{"compound": "Zn5S3Se2", "space_group": "Cm", "method": "HSE06+D3(BJ)-ATM", "theoretical band gap [eV]": 2.92}
{"compound": "rock-salt CoO", "system": "fixed FeO cell", "method": "DFT-LDA", "theoretical band gap [eV]": 0.00}